Computed values

compound & case & functional & remark & result \\
\hline
a-In-Ga-O (cation ratio In:Ga = 1:1) & 13 O atoms (those within 4 Å of the defect) at an O vacancy holding one H (charge +1; as H on metal; the missing O was bonded to 3 In and 1 Ga; nearest metals Ga at 1.9 Å, In at 2.3 Å, In at 2.6 Å, In at 2.7 Å and Ga at 3.6 Å) & DFT (r2SCAN) & not checked against measurements; a learned potential made the glass; without the cell's charged background, about 0.2 eV higher per unit of positive charge & mean O 1s ΔBE (initial state, same atoms, defective minus defect-free) 0.18 eV \\
a-In-Zn-O (cation ratio In:Zn = 1:5) & 10 O atoms (those within 4 Å of the defect) at interstitial H (charge -1; as H on metal; nearest metals Zn at 1.7 Å, Zn at 1.7 Å, Zn at 1.7 Å, Zn at 3.3 Å and Zn at 3.4 Å) & DFT (r2SCAN) & not checked against measurements; a learned potential made the glass; usually not the lowest form at this charge; without the cell's charged background, about 0.2 eV higher per unit of positive charge & mean O 1s ΔBE (initial state, same atoms, defective minus defect-free) -0.16 eV \\
InGaZnO4 quenched into the amorphous state at 3 K ps⁻¹ & 96 O atoms, non-defective cell, melt-quench realization 6 & DFT (r2SCAN) & not checked against measurements; a learned potential made the glass & average initial-state O 1s binding energy shift of the 8 atoms bonded to 2 Ga and 1 Zn, relative to the average over all O atoms 0.17 eV; average initial-state O 1s binding energy shift of the 3 atoms bonded to 2 Ga and 2 Zn, relative to the average over all O atoms 0.28 eV; average initial-state O 1s binding energy shift of the 8 atoms bonded to 2 In and 1 Ga, relative to the average over all O atoms -0.18 eV; average initial-state O 1s binding energy shift of the 4 atoms bonded to 2 In and 2 Ga, relative to the average over all O atoms 0.44 eV; mean O 1s core-level binding-energy shift for the 9 sites with 2 In, 1 Ga and 1 Zn nearest neighbors (initial state, relative to the mean of all O sites) -0.04 eV; average initial-state O 1s binding energy shift of the 4 atoms bonded to 2 In and 1 Zn, relative to the average over all O atoms -0.35 eV \\
amorphous In-Ga-Zn oxide (In:Ga:Zn = 2:3:1) & 12 non-hydroxyl O atoms (those within 4 Å of the defect) at interstitial H (charge -1; as a hydroxyl; nearest metals Ga at 2.4 Å, Zn at 2.6 Å, In at 2.8 Å, Ga at 3.0 Å and Ga at 3.1 Å) & DFT (r2SCAN) & not checked against measurements; a learned potential made the glass; metals trap two of the electrons, and in HSE06 such forms are almost never as stable as charge +1; includes a lasting rearrangement of the glass; without the cell's charged background, about 0.2 eV higher per unit of positive charge & mean O 1s ΔBE (initial state, same atoms, defective minus defect-free) -0.11 eV \\
a-Al2O3/a-InGaZn4O7 stack & model's 51 O atoms bonded to three Al in the amorphous Al2O3 in a stack & PBEsol on HSE06 geometries & atoms' shifts narrowly missed their lab check; one small model of the interface & average initial-state binding-energy shift ΔEB of the O 1s level from its mean in the interior of the amorphous Al2O3 0.07 eV; initial-state O 1s XPS shift (minimum, referenced to the average peak position inside the amorphous Al2O3 film) -1.02 eV; highest initial-state contribution to the oxygen 1s binding-energy shift relative to the mean line inside the a-Al2O3 1.08 eV \\
amorphous In-Ga-Zn-O (In:Ga:Zn = 3:2:1) & 11 O atoms (those within 4 Å of the defect) at an O vacancy holding one H (charge +1; as H on metal; the missing O was bonded to 1 In and 2 Ga; nearest metals Ga at 1.7 Å, Ga at 2.1 Å, In at 2.5 Å, Ga at 3.0 Å and Zn at 3.6 Å) & DFT (r2SCAN) & not checked against measurements; a learned potential made the glass; without the cell's charged background, about 0.2 eV higher per unit of positive charge & mean O 1s ΔBE (initial state, same atoms, defective minus defect-free) -0.08 eV \\
TiN(111)–amorphous HfO2–TiN(111) junction with O added at an areal density of 5.2 nm⁻² & model's 37 O atoms bonded to four Hf in the amorphous HfO2 in a stack & PBEsol on r²SCAN geometries & atoms' shifts narrowly missed their lab check; one small model of the interface; the stack has a lower, rebuilt form; the shift's zero is unsure by a few tenths of an eV & average O 1s binding energy shift without final-state screening, with zero at the mean line in amorphous HfO2 at a distance of 3 to 5.5 Å from the metal 0.12 eV; lowest O 1s binding energy shift in the initial-state approximation, relative to the average binding energy in amorphous HfO2 at 3–5.5 Å from the metal -0.60 eV; highest initial-state O 1s chemical shift referenced to the mean peak position in amorphous HfO2 between 3 and 5.5 Å from the metal 0.56 eV \\
a-In-Ga-O (cation ratio In:Ga = 1:2) & 11 O atoms (those within 4 Å of the defect) at interstitial H (charge -1; as H on metal; nearest metals Ga at 1.6 Å, In at 1.9 Å, Ga at 2.9 Å, Ga at 3.3 Å and In at 3.6 Å) & DFT (r2SCAN) & not checked against measurements; a learned potential made the glass; usually not the lowest form at this charge; without the cell's charged background, about 0.2 eV higher per unit of positive charge & mean O 1s ΔBE (initial state, same atoms, defective minus defect-free) 0.00 eV \\